Compound & Case & Method & Remark & Zn 1s BE shift (initial state only) vs. mean Zn BE of the defect-free film [eV] & Zn 1s binding energy shift in the initial-state approximation, relative to the same atom without the defect [eV] \\
\hline
amorphous Ga-Zn oxide (Ga:Zn = 1:2) & Zn atom (bonded to 5 O; 3.61 Å from the defect) at an O vacancy holding one H (charge +1; as H on metal; the missing O was bonded to 1 Ga and 2 Zn; nearest metals Ga at 1.7 Å, Zn at 1.9 Å, Zn at 3.3 Å, Zn at 3.3 Å and Ga at 3.3 Å) & DFT-r2SCAN & not checked against measurements; a learned potential made the glass; without the cell's charged background, about 0.2 eV higher per unit of positive charge; with the core hole its sign may differ & -0.13 & 0.00 \\
amorphous oxide of Ga and Zn in the atomic ratio 1:5 & Zn atom (bonded to 5 O; 3.92 Å from the defect) at an O vacancy holding two H (charge 0; as two H on metals; the missing O was bonded to 1 Ga and 3 Zn; nearest metals Ga at 1.6 Å, Zn at 2.1 Å, Zn at 2.2 Å, Zn at 3.0 Å and Zn at 3.5 Å) & DFT-r2SCAN & not checked against measurements; a learned potential made the glass; includes a lasting rearrangement of the glass; with the core hole its sign may differ & -0.18 & -0.23 \\
amorphous phase of In-Ga-Zn-O with 1:1:4 cation stoichiometry & Zn atom (bonded to 4 O; 3.73 Å from the defect) at interstitial H (charge -1; as a hydroxyl; nearest metals Zn at 2.3 Å, Zn at 2.5 Å, Zn at 2.5 Å, Zn at 2.6 Å and Ga at 2.9 Å) & DFT-r2SCAN & not checked against measurements; a learned potential made the glass; it may ionize in a larger cell; metals trap two of the electrons, and in HSE06 such forms are almost never as stable as charge +1; includes a lasting rearrangement of the glass; without the cell's charged background, about 0.2 eV higher per unit of positive charge; with the core hole its sign may differ & -0.14 & -0.02 \\
amorphous oxide of In and Zn in the atomic ratio 1:5 & Zn atom (bonded to 4 O; 3.90 Å from the defect) at interstitial H (charge -1; as a hydroxyl; nearest metals Zn at 2.3 Å, Zn at 2.5 Å, Zn at 2.5 Å, Zn at 2.5 Å and In at 2.8 Å) & DFT-r2SCAN & not checked against measurements; a learned potential made the glass; it may ionize in a larger cell; metals trap two of the electrons, and in HSE06 such forms are almost never as stable as charge +1; includes a lasting rearrangement of the glass; without the cell's charged background, about 0.2 eV higher per unit of positive charge; with the core hole its sign may differ & -0.28 & -0.11 \\
amorphous In-Zn oxide (In:Zn = 2:1) & Zn atom (bonded to 5 O; to 4 O without the defect; 3.13 Å from the defect) at interstitial H (charge -1; as a hydroxyl; nearest metals Zn at 2.4 Å, Zn at 2.6 Å, In at 2.7 Å, In at 2.8 Å and In at 2.8 Å) & DFT-r2SCAN & not checked against measurements; a learned potential made the glass; it may ionize in a larger cell; metals trap two of the electrons, and in HSE06 such forms are almost never as stable as charge +1; without the cell's charged background, about 0.2 eV higher per unit of positive charge; with the core hole its sign may differ & 0.03 & -0.50 \\
amorphous phase of In-Ga-Zn-O with 1:3:6 cation stoichiometry & Zn atom (bonded to 4 O; 2.62 Å from the defect) at an O vacancy holding one H (charge -1; as H on metal; the missing O was bonded to 1 Ga and 3 Zn; nearest metals Zn at 1.5 Å, Ga at 1.7 Å, Zn at 2.0 Å, Zn at 2.3 Å and Ga at 3.5 Å) & DFT-r2SCAN & not checked against measurements; a learned potential made the glass; metals trap two of the electrons, and in HSE06 such forms are almost never as stable as charge +1; without the cell's charged background, about 0.2 eV higher per unit of positive charge; with the core hole its sign may differ & 0.35 & -0.02 \\
amorphous oxide of Ga and Zn in the atomic ratio 5:1 & Zn atom (bonded to 4 O; 3.91 Å from the defect) at interstitial H (charge -1; as a hydroxyl; nearest metals Ga at 2.4 Å, Ga at 2.5 Å, Ga at 2.6 Å, Ga at 2.6 Å and Ga at 2.9 Å) & DFT-r2SCAN & not checked against measurements; a learned potential made the glass; metals trap two of the electrons; includes a lasting rearrangement of the glass; without the cell's charged background, about 0.2 eV higher per unit of positive charge; with the core hole its sign may differ & -0.23 & -0.15 \\
amorphous In-Ga-Zn oxide (In:Ga:Zn = 1:3:2) & Zn atom (bonded to 6 O; to 5 O without the defect; 3.45 Å from the defect) at interstitial H (charge -1; as a hydroxyl; nearest metals Ga at 2.3 Å, Zn at 2.5 Å, Zn at 3.0 Å, In at 3.2 Å and Zn at 3.4 Å) & DFT-r2SCAN & not checked against measurements; a learned potential made the glass; metals trap two of the electrons, and in HSE06 such forms are almost never as stable as charge +1; without the cell's charged background, about 0.2 eV higher per unit of positive charge; with the core hole its sign may differ & -0.01 & 0.05 \\
amorphous oxide of In and Zn in the atomic ratio 1:2 & Zn atom (neighbours O at 1.96, 1.96 and 2.03 Å; H at 1.62 Å; nearest metal In at 2.80 Å; 1.62 Å from the defect) at an O vacancy holding one H (charge -1; as H on metal; the missing O was bonded to 2 In and 2 Zn; nearest metals In at 1.9 Å, Zn at 2.1 Å, Zn at 2.1 Å, In at 2.2 Å and Zn at 3.5 Å) & DFT-r2SCAN & not checked against measurements; a learned potential made the glass; it may ionize in a larger cell; metals trap two of the electrons, and in HSE06 such forms are almost never as stable as charge +1; without the cell's charged background, about 0.2 eV higher per unit of positive charge; with the core hole its sign may differ & 0.57 & 0.30 \\
amorphous In-Ga-Zn oxide (In:Ga:Zn = 2:1:2) & Zn atom (bonded to 3 O; to 4 O without the defect; 1.73 Å from the defect) at an O vacancy with one H 3.5 Å away (charge -1; as H on metal; the missing O was bonded to 2 In and 1 Zn; the metals nearest to the vacant site are In at 1.6 Å, Zn at 1.7 Å, Zn at 1.8 Å, In at 3.6 Å and Zn at 4.0 Å) & DFT-r2SCAN & not checked against measurements; a learned potential made the glass; metals trap two of the electrons, and in HSE06 such forms are almost never as stable as charge +1; without the cell's charged background, about 0.2 eV higher per unit of positive charge; with the core hole its sign may differ & 0.89 & 0.96 \\
amorphous In-Ga-Zn oxide (In:Ga:Zn = 2:1:3) & Zn atom (bonded to 4 O and 1 H; to 5 O without the defect; 2.17 Å from the defect) at an O vacancy holding one H (charge -1; as H on metal; the missing O was bonded to 1 In and 2 Zn; nearest metals Zn at 1.2 Å, In at 1.8 Å, Zn at 2.0 Å, Zn at 3.2 Å and Zn at 3.3 Å) & DFT-r2SCAN & not checked against measurements; a learned potential made the glass; it may ionize in a larger cell; metals trap two of the electrons, and in HSE06 such forms are almost never as stable as charge +1; without the cell's charged background, about 0.2 eV higher per unit of positive charge; with the core hole its sign may differ & -0.20 & 0.03 \\
a-InGaZnO$_{4}$ cooled at a rate of 270 × 10¹² K/s & Zn atom (bonded to 4 O; 3.30 Å from the defect) at an O vacancy with one H 2.3 Å away (charge -1; as H on metal; the missing O was bonded to 2 In and 2 Zn; the metals nearest to the vacant site are Zn at 1.6 Å, In at 1.8 Å, Zn at 1.9 Å, In at 2.3 Å and Ga at 3.4 Å) & DFT-r2SCAN & not checked against measurements; a learned potential made the glass; it may ionize in a larger cell; metals trap two of the electrons, and in HSE06 such forms are almost never as stable as charge +1; without the cell's charged background, about 0.2 eV higher per unit of positive charge; with the core hole its sign may differ & 0.20 & -0.29 \\